DFT results

RhMo4Ta5 (P4/mmm, #123) by r²SCAN -> shear modulus μ 81.5 GPa, modulus of elasticity 220 GPa, lateral contraction ratio ν 0.35, mass density 14 g/cm3, incompressibility K 244 GPa, elastic anisotropy index Aᵁ 0.43
Al9Ga2La3 (Immm, #71) by r²SCAN -> shear modulus μ 48.4 GPa, modulus of elasticity 118 GPa, lateral contraction ratio ν 0.22, mass density 4.52 g/cm3, incompressibility K 71.0 GPa, elastic anisotropy index Aᵁ 0.24
Zn9Ni2Ca3 (Immm, #71) by r²SCAN -> shear modulus μ 28.2 GPa, modulus of elasticity 74.2 GPa, lateral contraction ratio ν 0.32, mass density 5.67 g/cm3, incompressibility K 65.7 GPa, elastic anisotropy index Aᵁ 1.1
C9H16Cl2NO8Pr (P-1) by r2SCAN+rVV10 -> shear modulus μ 9.0 GPa, modulus of elasticity 23.8 GPa, lateral contraction ratio ν 0.32, mass density 2.14 g/cm3, incompressibility K 22.0 GPa, elastic anisotropy index Aᵁ 0.65
C13H12N4O (P2_1, #4) by r2SCAN+rVV10 -> shear modulus μ 3.8 GPa, modulus of elasticity 10.4 GPa, lateral contraction ratio ν 0.36, mass density 1.43 g/cm3, incompressibility K 11.1 GPa, elastic anisotropy index Aᵁ 2.2
CaAlSiN3 (P21) by r²SCAN -> shear modulus μ 101 GPa, modulus of elasticity 256 GPa, lateral contraction ratio ν 0.27, mass density 3.25 g/cm3, incompressibility K 182 GPa, elastic anisotropy index Aᵁ 0.29; vs measured: CaAlSiN3 (Cmc21): density 3.26 g/cm³ (Eu2+-activated phosphor)
CoPS (P2_13, #198) by r²SCAN -> shear modulus μ 139 GPa, modulus of elasticity 323 GPa, lateral contraction ratio ν 0.16, mass density 5.13 g/cm3, incompressibility K 159 GPa, elastic anisotropy index Aᵁ 0.20; vs measured: CoPS (pyrite-type derivative, tetragonal): density 5.08 g/cm³ (298 K, X-ray density)
MnCo2AuN (P4/mmm) by r²SCAN -> shear modulus μ 86.9 GPa, modulus of elasticity 226 GPa, lateral contraction ratio ν 0.30, mass density 10.9 g/cm3, incompressibility K 187 GPa, elastic anisotropy index Aᵁ 0.11
Al9Ir3Sr2 (Cmcm, #63) by r²SCAN -> shear modulus μ 72.9 GPa, modulus of elasticity 180 GPa, lateral contraction ratio ν 0.23, mass density 6.67 g/cm3, incompressibility K 110 GPa, elastic anisotropy index Aᵁ 0.09
In6PdSr (P4/mmm, #123) by r²SCAN -> shear modulus μ 20.8 GPa, modulus of elasticity 55.3 GPa, lateral contraction ratio ν 0.33, mass density 7.06 g/cm3, incompressibility K 53.3 GPa, elastic anisotropy index Aᵁ 0.12
GaPtYCa (Amm2, #38) by r²SCAN -> shear modulus μ 23.1 GPa, modulus of elasticity 62.2 GPa, lateral contraction ratio ν 0.34, mass density 6.92 g/cm3, incompressibility K 64.2 GPa, elastic anisotropy index Aᵁ 0.96
PtLa2Se (R-3m, #166) by r2SCAN+rVV10 -> shear modulus μ 26.0 GPa, modulus of elasticity 69.5 GPa, lateral contraction ratio ν 0.34, mass density 8.12 g/cm3, incompressibility K 71.3 GPa, elastic anisotropy index Aᵁ 0.36